1. K2Li4PSb (Pmm2, orthorhombic): HISS shear sound speed (polycrystalline) 2.429 km/s, ΘD (elastic) 275.8 K
2. Sr2GaAuN (P4/mmm, tetragonal): r²SCAN V/N 23 Å^3/atom
3. In4Al2AsP5 (P3m1): TASK computed band gap 1.8 eV
4. Rb4Pd2As3P (Pm): r²SCAN (remark: doubtful) hole effective mass (harmonic mean over directions) 0.769 m_0